Simulation summary

Li3Hg2Re3O12 [I-4m2] was studied in HSE06, where its calculated least direct gap equals 3.87 eV.